ωB97M-V/SMD//B3LYP-D4 predicts that peroxyacetic acid/HF oxidation of the Si-Si bond in the silicon cluster model SiH2(OH)-SiH3, in water (3 extra explicit H2O, preassociated etchant at 1 mol/L, multistep oxidation) (remark: this method missed its lab check) has a gas-phase electronic contribution to ΔG‡ at 25 °C of 19.5 kJ mol⁻¹, a continuum solvation contribution to ΔG‡ at 25 °C of 9.1 kJ mol⁻¹, a vibrational zero-point term in the activation Gibbs energy at T = 25 °C of 2.7 kJ mol⁻¹, a thermal enthalpy contribution to the Gibbs free energy of activation at 25 °C of -3.2 kJ mol⁻¹ and an entropic barrier −TΔS‡ at 25 °C of 57.6 kJ mol⁻¹.

ωB97M-V/SMD//B3LYP-D4 predicts that H2O2 cleavage of the In-N bond in InF2(H2O)-NHIn(OH)2(H2O), a cluster model of InN, in aqueous solution, with the O-O bond of H2O2 left intact (extra explicit waters: 3, etchant: 1 M, path: new group binds to the metal first) (remark: this method missed its lab check; the metal has fewer neighbors than in many solids, so may react far more easily than its film; the metal may hold too few waters; ωB97M-V's barriers on metals are below measured ones; forms with a further bridge, which can be much lower, were left out) has a gas-phase electronic contribution to ΔG‡ at 25 °C of 90.0 kJ mol⁻¹, a continuum solvation contribution to ΔG‡ at 25 °C of -11.9 kJ mol⁻¹, a vibrational zero-point term in the activation Gibbs energy at T = 25 °C of -5.4 kJ mol⁻¹, a thermal enthalpy contribution to the Gibbs free energy of activation at 25 °C of -1.2 kJ mol⁻¹ and an entropic barrier −TΔS‡ at 25 °C of -0.2 kJ mol⁻¹.

ωB97M-V/SMD//B3LYP-D4 gives HF attack on a Sn(OH)3-OSn(OH)3 cluster representing SnO2 with Sn–O bond rupture in aqueous medium (extra explicit waters: 6, etchant: 1 M, path: new group binds to the metal first) (remark: this method missed its lab check; the vibrations don't confirm a saddle; the metal has fewer neighbors than in many solids, so may react far more easily than its film; the metal may hold too few waters; ωB97M-V's barriers on metals are below measured ones; forms with a further bridge, which can be much lower, were left out) a gas-phase electronic contribution to ΔG‡ at 25 °C of 15.1 kJ mol⁻¹, a continuum solvation contribution to ΔG‡ at 25 °C of 43.3 kJ mol⁻¹, a vibrational zero-point term in the activation Gibbs energy at T = 25 °C of -2.1 kJ mol⁻¹, a thermal enthalpy contribution to the Gibbs free energy of activation at 25 °C of -1.6 kJ mol⁻¹ and an entropic barrier −TΔS‡ at 25 °C of 1.7 kJ mol⁻¹.

ωB97M-V/SMD//B3LYP-D4 gives aqueous-phase Si-C bond scission by acidic hydrolysis (H3O⁺) in the Si(OH)3-CH2Si(OH)3 cluster model of SiC or SiCO (dissociative route in 1 M etchant with 3 extra explicit solvent waters) (remark: this method missed its lab check; probably too high, as the hydronium must stay beside the bond) a gas-phase electronic contribution to ΔG‡ at 25 °C of 93.4 kJ mol⁻¹, a continuum solvation contribution to ΔG‡ at 25 °C of 4.7 kJ mol⁻¹, a vibrational zero-point term in the activation Gibbs energy at T = 25 °C of 4.4 kJ mol⁻¹, a thermal enthalpy contribution to the Gibbs free energy of activation at 25 °C of -5.1 kJ mol⁻¹ and an entropic barrier −TΔS‡ at 25 °C of 66.8 kJ mol⁻¹.

ωB97M-V/SMD//B3LYP-D4 gives H3PO4 attack on Si(OH)3-OH in water with cleavage of the Si-O bond (extra explicit waters: 2, etchant: 1 M, mechanism: associative) (remark: this method missed its lab check) a gas-phase electronic contribution to ΔG‡ at 25 °C of -84.0 kJ mol⁻¹, a continuum solvation contribution to ΔG‡ at 25 °C of 77.9 kJ mol⁻¹, a vibrational zero-point term in the activation Gibbs energy at T = 25 °C of 5.5 kJ mol⁻¹, a thermal enthalpy contribution to the Gibbs free energy of activation at 25 °C of -4.6 kJ mol⁻¹ and an entropic barrier −TΔS‡ at 25 °C of 60.5 kJ mol⁻¹.

ωB97M-V/SMD//B3LYP-D4 predicts that the aqueous cleavage of the Si-O bond of Si(C(CH3)3)(CH3)2-OSiH3 (a cluster model of a silylated oxide or low-k film) by HF (extra explicit H2O: 3, etchant: 1 mol/L, pathway: direct, no adduct) (remark: this method missed its lab check) has a gas-phase electronic contribution to ΔG‡ at 25 °C of 87.3 kJ mol⁻¹, a continuum solvation contribution to ΔG‡ at 25 °C of -29.1 kJ mol⁻¹, a vibrational zero-point term in the activation Gibbs energy at T = 25 °C of 3.5 kJ mol⁻¹, a thermal enthalpy contribution to the Gibbs free energy of activation at 25 °C of -3.0 kJ mol⁻¹ and an entropic barrier −TΔS‡ at 25 °C of 59.7 kJ mol⁻¹.

ωB97M-V/SMD//B3LYP-D4 gives Si-Si bond cleavage in SiH(SiH3)2-SiH3 (a cluster model of silicon) by HF in aqueous solution (1 additional explicit water molecule(s), etchant 1 mol/L, associative pathway) (remark: this method missed its lab check) a gas-phase electronic contribution to ΔG‡ at 25 °C of 202.9 kJ mol⁻¹, a continuum solvation contribution to ΔG‡ at 25 °C of -94.0 kJ mol⁻¹, a vibrational zero-point term in the activation Gibbs energy at T = 25 °C of 6.8 kJ mol⁻¹, a thermal enthalpy contribution to the Gibbs free energy of activation at 25 °C of 0.0 kJ mol⁻¹ and an entropic barrier −TΔS‡ at 25 °C of 43.8 kJ mol⁻¹.

ωB97M-V/SMD//B3LYP-D4 predicts that the aqueous cleavage of the Si-O bond of SiF3-OZr(OH)3 (a cluster model of a silicate of Zr) by HF2⁻ (3 further explicit waters, etchant at 1 mol/L, associative path) (remark: this method missed its lab check; the metal has fewer neighbors than in many solids, so may react far more easily than its film; the metal may hold too few waters; forms with a further bridge, which can be much lower, were left out) has a gas-phase electronic contribution to ΔG‡ at 25 °C of 7.0 kJ mol⁻¹, a continuum solvation contribution to ΔG‡ at 25 °C of 60.3 kJ mol⁻¹, a vibrational zero-point term in the activation Gibbs energy at T = 25 °C of -7.5 kJ mol⁻¹, a thermal enthalpy contribution to the Gibbs free energy of activation at 25 °C of 2.0 kJ mol⁻¹ and an entropic barrier −TΔS‡ at 25 °C of -6.1 kJ mol⁻¹.

ωB97M-V/SMD//B3LYP-D4 predicts that the aqueous cleavage of the Si-N bond of Si(OH)3-NHSiH3 (a cluster model of silicon nitride) by water (2 further explicit waters, in pure water, associative path) (remark: this method missed its lab check; ωB97M-V's Si-N barriers are far below those from measured etch rates) has a gas-phase electronic contribution to ΔG‡ at 25 °C of 32.2 kJ mol⁻¹, a continuum solvation contribution to ΔG‡ at 25 °C of 6.6 kJ mol⁻¹, a vibrational zero-point term in the activation Gibbs energy at T = 25 °C of 4.4 kJ mol⁻¹, a thermal enthalpy contribution to the Gibbs free energy of activation at 25 °C of -7.3 kJ mol⁻¹ and an entropic barrier −TΔS‡ at 25 °C of 57.5 kJ mol⁻¹.

ωB97M-V/SMD//B3LYP-D4 predicts that the aqueous cleavage of the Si-N bond of Si(SiH3)3-NHSiH3 (a cluster model of silicon-rich nitride) by OH⁻ (3 further explicit waters, etchant at 1 mol/L, associative path) (remark: this method missed its lab check; ωB97M-V's Si-N barriers are far below those from measured etch rates) has a gas-phase electronic contribution to ΔG‡ at 25 °C of -70.5 kJ mol⁻¹, a continuum solvation contribution to ΔG‡ at 25 °C of 60.5 kJ mol⁻¹, a vibrational zero-point term in the activation Gibbs energy at T = 25 °C of 7.3 kJ mol⁻¹, a thermal enthalpy contribution to the Gibbs free energy of activation at 25 °C of -5.1 kJ mol⁻¹ and an entropic barrier −TΔS‡ at 25 °C of 67.8 kJ mol⁻¹.

ωB97M-V/SMD//B3LYP-D4 predicts that the oxidative attack of H2SO5 on the Ge–Si bond of the Ge(SiH3)2(OH)–SiH3 cluster model of SiGe in water (+3 explicit H2O, [preassociated etchant] = 1 M, one-step oxidation) (remark: this method missed its lab check; ωB97M-V's barriers for Ge and SiGe are far above those from measured etch rates) has a gas-phase electronic contribution to ΔG‡ at 25 °C of 26.7 kJ mol⁻¹, a continuum solvation contribution to ΔG‡ at 25 °C of -6.8 kJ mol⁻¹, a vibrational zero-point term in the activation Gibbs energy at T = 25 °C of 2.1 kJ mol⁻¹, a thermal enthalpy contribution to the Gibbs free energy of activation at 25 °C of -0.2 kJ mol⁻¹ and an entropic barrier −TΔS‡ at 25 °C of 55.5 kJ mol⁻¹.

ωB97M-V/SMD//B3LYP-D4 gives the aqueous oxidation of the Si-Ge bond of Si(GeH3)(SiH3)(OH)-GeH3 (a cluster model of SiGe) by H2O2 (3 further explicit waters, etchant at 1 mol/L, multistep oxidation) (remark: this method missed its lab check; ωB97M-V's barriers for Ge and SiGe are far above those from measured etch rates) a gas-phase electronic contribution to ΔG‡ at 25 °C of 7.8 kJ mol⁻¹, a continuum solvation contribution to ΔG‡ at 25 °C of 34.7 kJ mol⁻¹, a vibrational zero-point term in the activation Gibbs energy at T = 25 °C of -4.9 kJ mol⁻¹, a thermal enthalpy contribution to the Gibbs free energy of activation at 25 °C of -3.2 kJ mol⁻¹ and an entropic barrier −TΔS‡ at 25 °C of 60.8 kJ mol⁻¹.

ωB97M-V/SMD//B3LYP-D4 predicts that the aqueous cleavage of the Ti-O bond of Ti(OH)3-OTi(OH)3 (a cluster model of TiO2) by OH⁻ (4 further explicit waters, etchant at 1 mol/L, hydrolysis) (remark: this method missed its lab check; the metal has fewer neighbors than in many solids, so may react far more easily than its film; the metal may hold too few waters; ωB97M-V's barriers on metals are below measured ones; forms with a further bridge, which can be much lower, were left out) has a gas-phase electronic contribution to ΔG‡ at 25 °C of 64.5 kJ mol⁻¹, a continuum solvation contribution to ΔG‡ at 25 °C of -21.5 kJ mol⁻¹, a vibrational zero-point term in the activation Gibbs energy at T = 25 °C of -6.3 kJ mol⁻¹, a thermal enthalpy contribution to the Gibbs free energy of activation at 25 °C of -1.0 kJ mol⁻¹ and an entropic barrier −TΔS‡ at 25 °C of 1.9 kJ mol⁻¹.

ωB97M-V/SMD//B3LYP-D4 predicts that the aqueous cleavage of the Zr-O bond of Zr(OH)3-OZr(OH)3 (a cluster model of ZrO2) by acid hydrolysis with H3O⁺ (3 further explicit waters, etchant at 1 mol/L, hydrolysis) (remark: this method missed its lab check; the metal has fewer neighbors than in many solids, so may react far more easily than its film; the metal may hold too few waters; ωB97M-V's barriers on metals are below measured ones; forms with a further bridge, which can be much lower, were left out) has a gas-phase electronic contribution to ΔG‡ at 25 °C of 39.3 kJ mol⁻¹, a continuum solvation contribution to ΔG‡ at 25 °C of 13.5 kJ mol⁻¹, a vibrational zero-point term in the activation Gibbs energy at T = 25 °C of -1.7 kJ mol⁻¹, a thermal enthalpy contribution to the Gibbs free energy of activation at 25 °C of -3.5 kJ mol⁻¹ and an entropic barrier −TΔS‡ at 25 °C of 5.9 kJ mol⁻¹.

ωB97M-V/SMD//B3LYP-D4 predicts that the aqueous cleavage of the Si-N bond of SiCl(OH)2-NHSiH3 (a cluster model of nitride with leftover Cl) by two HF (3 extra explicit H2O, [preassociated etchant] = 1 M, associative mechanism) (remark: this method missed its lab check; ωB97M-V's Si-N barriers are far below those from measured etch rates) has a gas-phase electronic contribution to ΔG‡ at 25 °C of 13.4 kJ mol⁻¹, a continuum solvation contribution to ΔG‡ at 25 °C of -35.9 kJ mol⁻¹, a vibrational zero-point term in the activation Gibbs energy at T = 25 °C of 11.3 kJ mol⁻¹, a thermal enthalpy contribution to the Gibbs free energy of activation at 25 °C of -3.4 kJ mol⁻¹ and an entropic barrier −TΔS‡ at 25 °C of 62.7 kJ mol⁻¹.

ωB97M-V/SMD//B3LYP-D4 gives acid-mediated hydrolysis of the silicon–bromine bond by aqueous H3O⁺ on a halogen-etched silicon surface modeled as a Si(SiH3)3–Br cluster (extra explicit waters: 6, etchant: 1 M, mechanism: associative) (remark: this method missed its lab check; probably too high, as the hydronium must stay beside the bond) a gas-phase electronic contribution to ΔG‡ at 25 °C of 139.1 kJ mol⁻¹, a continuum solvation contribution to ΔG‡ at 25 °C of -167.1 kJ mol⁻¹, a vibrational zero-point term in the activation Gibbs energy at T = 25 °C of 5.4 kJ mol⁻¹, a thermal enthalpy contribution to the Gibbs free energy of activation at 25 °C of -3.3 kJ mol⁻¹ and an entropic barrier −TΔS‡ at 25 °C of 62.5 kJ mol⁻¹.

ωB97M-V/SMD//B3LYP-D4 predicts that oxidation of the SiF3-H Si-H bond by H2O2 in F⁻-containing aqueous solution (3 extra explicit H2O, preassociated etchant at 1 mol/L, multistep oxidation) (remark: this method missed its lab check) has a gas-phase electronic contribution to ΔG‡ at 25 °C of 122.3 kJ mol⁻¹, a continuum solvation contribution to ΔG‡ at 25 °C of -52.0 kJ mol⁻¹, a vibrational zero-point term in the activation Gibbs energy at T = 25 °C of -3.5 kJ mol⁻¹, a thermal enthalpy contribution to the Gibbs free energy of activation at 25 °C of -6.1 kJ mol⁻¹ and an entropic barrier −TΔS‡ at 25 °C of 14.6 kJ mol⁻¹.

ωB97M-V/SMD//B3LYP-D4 predicts that scission of the Sn-O linkage in Sn(CH3)2(OH)-OSn(OH)2CH3, a cluster model for a tin-oxo photoresist, by the HF2⁻ anion in water (extra explicit waters: 3, etchant: 1 M, path: new group binds to the metal first) (remark: this method missed its lab check; the metal has fewer neighbors than in many solids, so may react far more easily than its film; the metal may hold too few waters; ωB97M-V's barriers on metals are below measured ones; forms with a further bridge, which can be much lower, were left out) has a gas-phase electronic contribution to ΔG‡ at 25 °C of 35.1 kJ mol⁻¹, a continuum solvation contribution to ΔG‡ at 25 °C of 13.1 kJ mol⁻¹, a vibrational zero-point term in the activation Gibbs energy at T = 25 °C of -10.1 kJ mol⁻¹, a thermal enthalpy contribution to the Gibbs free energy of activation at 25 °C of -4.4 kJ mol⁻¹ and an entropic barrier −TΔS‡ at 25 °C of 9.6 kJ mol⁻¹.

ωB97M-V/SMD//B3LYP-D4 gives the aqueous cleavage of the Ti-O bond of Ti(OH)3-OTi(OH)3 (a cluster model of TiO2) by water (2 further explicit waters, in pure water, hydrolysis) (remark: this method missed its lab check; the metal has fewer neighbors than in many solids, so may react far more easily than its film; the metal may hold too few waters; ωB97M-V's barriers on metals are below measured ones; forms with a further bridge, which can be much lower, were left out) a gas-phase electronic contribution to ΔG‡ at 25 °C of -49.0 kJ mol⁻¹, a continuum solvation contribution to ΔG‡ at 25 °C of 25.4 kJ mol⁻¹, a vibrational zero-point term in the activation Gibbs energy at T = 25 °C of 11.7 kJ mol⁻¹, a thermal enthalpy contribution to the Gibbs free energy of activation at 25 °C of -5.6 kJ mol⁻¹ and an entropic barrier −TΔS‡ at 25 °C of 58.3 kJ mol⁻¹.

ωB97M-V/SMD//B3LYP-D4 gives the Al-N hydrolysis step in acidic wet etching of AlN (modeled by the Al(NH2)2(NH3)-NHAl(NH2)2(NH3) cluster) with aqueous H3O⁺ (extra explicit H2O: 3, etchant: 1 mol/L, reaction type: hydrolysis) (remark: this method missed its lab check; the metal has fewer neighbors than in many solids, so may react far more easily than its film; the metal may hold too few waters; ωB97M-V's barriers on metals are below measured ones; forms with a further bridge, which can be much lower, were left out) a gas-phase electronic contribution to ΔG‡ at 25 °C of 60.0 kJ mol⁻¹, a continuum solvation contribution to ΔG‡ at 25 °C of 0.8 kJ mol⁻¹, a vibrational zero-point term in the activation Gibbs energy at T = 25 °C of -6.6 kJ mol⁻¹, a thermal enthalpy contribution to the Gibbs free energy of activation at 25 °C of -0.2 kJ mol⁻¹ and an entropic barrier −TΔS‡ at 25 °C of -0.3 kJ mol⁻¹.

ωB97M-V/SMD//B3LYP-D4 gives the aqueous cleavage of the Si-O bond of Si(CH=CH2)(CH3)2-OSiH3 (a cluster model of a silylated oxide or low-k film) by HF with H3O⁺ (3 extra explicit H2O, [preassociated etchant] = 1 M, direct route, no adduct) (remark: this method missed its lab check) a gas-phase electronic contribution to ΔG‡ at 25 °C of -39.8 kJ mol⁻¹, a continuum solvation contribution to ΔG‡ at 25 °C of 57.1 kJ mol⁻¹, a vibrational zero-point term in the activation Gibbs energy at T = 25 °C of 6.2 kJ mol⁻¹, a thermal enthalpy contribution to the Gibbs free energy of activation at 25 °C of 0.4 kJ mol⁻¹ and an entropic barrier −TΔS‡ at 25 °C of 55.1 kJ mol⁻¹.

ωB97M-V/SMD//B3LYP-D4 predicts that the aqueous cleavage of the Si-H bond of Si-H at a corner of a ten-atom cage cut from silicon and capped with H, as on a (111) face (a cluster model of silicon) by water (helped by NH3) (3 further explicit waters, etchant at 1 mol/L, associative path) (remark: this method missed its lab check) has a gas-phase electronic contribution to ΔG‡ at 25 °C of 97.7 kJ mol⁻¹, a continuum solvation contribution to ΔG‡ at 25 °C of -34.9 kJ mol⁻¹, a vibrational zero-point term in the activation Gibbs energy at T = 25 °C of -1.6 kJ mol⁻¹, a thermal enthalpy contribution to the Gibbs free energy of activation at 25 °C of 0.4 kJ mol⁻¹ and an entropic barrier −TΔS‡ at 25 °C of 54.3 kJ mol⁻¹.